{"compound": "NbNi4Ru", "space_group": "F-43m", "method": "DFT-r2SCAN", "relative change in magnetic moment per unit volumetric strain, (dM/M)/(dV/V)": 3.39, "bulk modulus [GPa]": 242}
{"compound": "CoIrGa2", "space_group": "P4/mmm, tetragonal", "method": "DFT-r2SCAN", "relative change in magnetic moment per unit volumetric strain, (dM/M)/(dV/V)": 2.37, "bulk modulus [GPa]": 210}